Computed values

When the beryllium diphosphide(11-1) surface [C2/c] (outermost layer Be3P3, subsurface BeP5, from the bulk band edges) is calculated with HSE06, the ionization energy is 5.4 eV.
We ran r2SCAN on the (110) surface of LuCu2O4 [I41/a] (ending in O over 2 Cu, from the bulk band edges) and found that its ionization energy is 5.8 eV.
We ran HSE06 on the Tl5Te2Cl(001) surface [I4/mcm] (outermost layer half a plane of Cl, subsurface 2 Tl, from the bulk band edges) and found that its ionization energy is 3.9 eV.
We ran HSE06 on the ordered Cd0.5Zn0.5Te(10-10) surface [P3m1] (outermost layer ZnTe, subsurface CdTe, from the bulk band edges) and found that its ionization energy is 5.7 eV.
We ran r2SCAN on the aluminum orthotantalate(40-1) surface [C2/m] (outermost layer 2 O, subsurface Ta, from the bulk band edges) and found that its ionization energy is 7.8 eV.
We ran r2SCAN on the Cs2TcF6(10-10) surface [P-3m1] (outermost layer Cs, subsurface F, from the bulk band edges) and found that its ionization energy is 5.0 eV.
We ran r2SCAN on the LaSc(PO4)2(10-12) surface [P-3m1] (outermost layer O, subsurface PO3, from the bulk band edges) and found that its ionization energy is 7.5 eV.
We ran r²SCAN+rVV10 on the CsCl-type barium monotelluride(321) surface (outermost layer BaTe, subsurface BaTe, from the bulk band edges) and found that its ionization energy is 4.0 eV. When BaTe (cubic, Fm-3m) is measured, the ionisation energy is 4.8 eV (298 K, photoelectric threshold).
We ran HSE06 on the BiCuW2O8(001) surface [P-1] (outermost layer half a plane of Bi, subsurface O, from the bulk band edges) and found that its ionization energy is 5.3 eV.
When the Bi4FeS7(001) surface [C2/m] (outermost layer S, subsurface Bi, from the bulk band edges) is calculated with HSE06, the ionization energy is 5.9 eV.
We ran HSE06 on the BiAlS3(10-1) surface [P2_1/c] (outermost layer S, subsurface S and S, from the bulk band edges) and found that its ionization energy is 6.8 eV.
We ran r2SCAN on the cubic perovskite cesium strontium trifluoride(100) surface (outermost layer half a plane of CsF, subsurface SrF2, from the bulk band edges) and found that its ionization energy is 7.2 eV.
When the BeSiAsP(001) surface [Cc] (outermost layer half a plane of BeSi, subsurface AsP, from the bulk band edges) is calculated with HSE06, the ionization energy is 5.2 eV.
When the barium trisulfide(101) surface [P-42_1m] (outermost layer S, subsurface Ba, from the bulk band edges) is calculated with r²SCAN+rVV10, the ionization energy is 4.7 eV.
When the BaLa2MnS5(112) surface [I4/mcm] (outermost layer half a plane of Mn2S2, subsurface S, from the bulk band edges) is calculated with HSE06, the ionization energy is 5.7 eV.
When the double perovskite barium nickel tungstate(110) surface (outermost layer 2 O, subsurface Ba2NiWO2, from the bulk band edges) is calculated with HSE06, the ionization energy is 7.1 eV.
We ran HSE06 on the layered hexagonal MgMoN2(10-11) surface (outermost layer Mo, subsurface N, from the bulk band edges) and found that its ionization energy is 3.8 eV.
We ran r²SCAN+rVV10 on the germanium(II) fluoride(211) surface [Pnma] (outermost layer half a plane of F, subsurface F, from the bulk band edges) and found that its ionization energy is 7.2 eV.
We ran r2SCAN on the Sr3Ga3Ge2NbO14(10-10) surface [P321] (outermost layer O, subsurface Sr, from the bulk band edges) and found that its ionization energy is 7.3 eV.
We ran r2SCAN on the CsNbB2O6(010) surface [Pmn2_1] (outermost layer O, subsurface Cs and Nb, from the bulk band edges) and found that its ionization energy is 6.1 eV.
When the (10-14) surface of MgIn2N2 [R-3m] (ending in In over N, from the bulk band edges) is calculated with HSE06, the ionization energy is 4.2 eV.
When the magnesium ferrite(310) surface [Fd-3m] (outermost layer half a plane of FeO2, subsurface O, from the bulk band edges) is calculated with HSE06, the ionization energy is 6.9 eV.
When the AgBiCr2O8(112) surface [I-4] (outermost layer O, subsurface O and O, from the bulk band edges) is calculated with r2SCAN, the ionization energy is 7.1 eV.
We ran HSE06 on the (33-1) surface of MgBe2S3 [Cc] (ending in S over MgBe2S, from the bulk band edges) and found that its ionization energy is 7.0 eV.
When the elpasolite Cs2KTbCl6(110) surface (outermost layer 2 Cl, subsurface Cs2KTbCl2, from the bulk band edges) is calculated with HSE06 (remark: 4f levels left out), the ionization energy is 7.9 eV.
We ran HSE06 on the ordered Mg0.5Zn0.5S(10-10) surface [P3m1] (outermost layer ZnS, subsurface MgS, from the bulk band edges) and found that its ionization energy is 7.5 eV.
We ran r2SCAN on the indium orthoniobate(001) surface [C2/m] (outermost layer O, subsurface O and InO, from the bulk band edges) and found that its ionization energy is 6.9 eV.
When the manganese(II) metavanadate(100) surface [C2/c] (outermost layer O, subsurface O, V and O, from the bulk band edges) is calculated with HSE06, the ionization energy is 8.6 eV.
We ran r2SCAN on the Ge7Si25(-212) surface [P1] (outermost layer Ge2Si14, subsurface Ge5Si11, from the bulk band edges) and found that its ionization energy is 5.0 eV.
When the Ca3Zr2O7(511) surface [Cmcm] (outermost layer 5 O, subsurface 2 O, from the bulk band edges) is calculated with HSE06, the ionization energy is 6.7 eV.
We ran HSE06 on the Ca6SnO8(100) surface [Fm-3m] (outermost layer O, subsurface Ca4O2, from the bulk band edges) and found that its ionization energy is 5.5 eV.
We ran r²SCAN+U on the (010) surface of ZrVO4 [C2/m] (ending in ZrVO4 over ZrVO4, from the bulk band edges) and found that its ionization energy is 5.5 eV.